{"formula": "Si", "case": "N–O defect pair (N_i–O_i), charge -1, Cs symmetry, local vibrational mode: the 5th highest of 5, mostly of atoms other than the defect's O and N", "xc": "r2SCAN meta-GGA", "harmonic vibrational wavenumber [cm^-1]": 567}